Calculated properties

compound, case, theory, remark, result
"hydroxylated HfO2(-111) (monoclinic) with 2.3 terminal OH, 2.3 bridging OH and 2.3 H2O per square nanometre", "reaction O-H* + AlMe2(OiPr) → O-AlMe(OiPr)* + CH4 (first ligand exchange), lateral cell area of 1.31 nm²", transition-state theory on r2SCAN+rVV10, this method missed its lab check on barriers; other bonds change too, "log10 of the surface reaction rate constant in s⁻¹, starting from the adsorbed state, at 100 °C 4.8; log10 of the surface reaction rate constant in s⁻¹, starting from the adsorbed state, at 200 °C 6.5; log10 of the surface reaction rate constant in s⁻¹, starting from the adsorbed state, at 300 °C 7.5; log10 of the surface reaction rate constant in s⁻¹, starting from the adsorbed state, at 400 °C 8.3"
OH-terminated amorphous SiO2 (4.1 OH nm⁻²), "reaction O-H* + O-SnI3* → (O)2SnI2* + HI (later ligand exchange; following O-H* + SnI4 → O-SnI3* + HI; the grafted Sn is bonded to one O of the surface), lateral cell size 1.45 nm²", transition-state theory on RPBE//r2SCAN+rVV10, r2SCAN+rVV10 missed its lab check on barriers; one patch of a glass that a learned potential made, log₁₀[k(100 °C)/s⁻¹] for the barrier-crossing step -6.3; log₁₀[k(200 °C)/s⁻¹] for the barrier-crossing step -2.3; log₁₀[k(300 °C)/s⁻¹] for the barrier-crossing step 0.3; log₁₀[k(400 °C)/s⁻¹] for the barrier-crossing step 2.1
β-Si3N4(0001) functionalized with 6.0 NH2 and 6.0 NH per square nanometer, "reaction B-N-H* + AlCl3 → B-N-AlCl2* + HCl (next cycle's ligand exchange; following N-H* + BCl3 → N-BCl2* + HCl and then N-BCl2* + NH3 → N-BCl(NH2)* + HCl and then N-BCl(NH2)* + NH3 → N-B(NH2)2* + HCl; the grafted B is bonded to one NH of the surface), lateral cell size 1.50 nm²", transition-state theory on r2SCAN+rVV10, this method missed its lab check on barriers; the products lie above the transition state, base-10 logarithm of the forward reaction rate constant (s⁻¹) from the adsorbed complex at 100 °C 3.9; base-10 logarithm of the forward reaction rate constant (s⁻¹) from the adsorbed complex at 200 °C 5.8; base-10 logarithm of the forward reaction rate constant (s⁻¹) from the adsorbed complex at 300 °C 7.1; base-10 logarithm of the forward reaction rate constant (s⁻¹) from the adsorbed complex at 400 °C 8.0
clean Si(001)-(2×1) surface, "reaction GeH3SiH3(g) → GeH2SiH3* + H* (dissociative adsorption) at neighbouring atoms of two dimers in one row (bare Si and bare Si), lateral cell size 2.36 nm²", transition-state theory on HSE06-D3(BJ)//r2SCAN+rVV10, r2SCAN+rVV10 missed its lab check on barriers, base-10 logarithm of the forward reaction rate constant (s⁻¹) from the adsorbed complex at 800 °C 10.2; base-10 logarithm of the forward reaction rate constant (s⁻¹) from the adsorbed complex at 1000 °C 10.4
otherwise clean Ge(001)-(2×1) surface, "reaction SnH3* → SnH2* + H* (decomposition of an adsorbed fragment; the group's H moves to a surface Ge atom that is bonded to its site, and its Sn atom bonds to a surface Ge atom that is bonded to its site) at neighbouring atoms of two dimers in one row (Ge-SnH3 and Ge-H), lateral cell area of 2.56 nm²", transition-state theory on r2SCAN+rVV10, "this method missed its lab check on barriers; a state with two lone dangling bonds may have a lower, spin-polarized form", lg(k/s⁻¹) at 300 °C 10.3; lg(k/s⁻¹) at 400 °C 10.6; lg(k/s⁻¹) at 500 °C 10.8
"InN (10-10) surface, otherwise clean", "reaction Al(CH3)2* → AlCH3* + CH3* (decomposition of an adsorbed fragment; the group's CH3 moves to a surface In atom that is three or more bonds from its site, and its Al atom bonds to a surface N atom that is two bonds from its site) at two bonded surface atoms (In-H and N-Al(CH3)2), lateral cell area of 1.61 nm²", transition-state theory on r2SCAN+rVV10, this method missed its lab check on barriers, "log10 k_int (k_int in s⁻¹, from an intermediate) at 400 °C 11.4; log10 k_int (k_int in s⁻¹, from an intermediate) at 550 °C 11.6; log10 k_int (k_int in s⁻¹, from an intermediate) at 700 °C 11.8"
GaAs(110) with one OH on each top Ga and one H on each top As, "etch step *Ga + *AsH + HF(g) + NH3(g) → *Ga-F + *AsH-H + NH3(g) (HF splitting its H-F bond over Ga and AsH, with NH3 as the proton's relay), A = 1.35 nm² per surface cell", transition-state theory on HSE06-D3(BJ)//r2SCAN+rVV10, "not checked against measurements; the products lie above the transition state; the surface is metastable, as it has a lower form; this method's largest rise lies between other states", "log10 k_f (s⁻¹) at 25 °C, from an intermediate over the barrier -19.5; log10 k_f (s⁻¹) at 250 °C, from an intermediate over the barrier -4.7; log10 k_f (s⁻¹) at 600 °C, from an intermediate over the barrier 3.4"
"NH2/H-terminated GaN(10-10) (one NH2 per surface Ga, one H per surface N)", "reaction N-H* + InMe3 → N-InMe2* + CH4 (first ligand exchange), lateral cell size 0.99 nm²", transition-state theory on HSE06-D3(BJ)//r2SCAN+rVV10, r2SCAN+rVV10 missed its lab check on barriers; a lower path may exist, base-10 logarithm of the forward reaction rate constant (s⁻¹) from the adsorbed complex at 100 °C -4.5; base-10 logarithm of the forward reaction rate constant (s⁻¹) from the adsorbed complex at 200 °C -0.7; base-10 logarithm of the forward reaction rate constant (s⁻¹) from the adsorbed complex at 300 °C 1.7; base-10 logarithm of the forward reaction rate constant (s⁻¹) from the adsorbed complex at 400 °C 3.4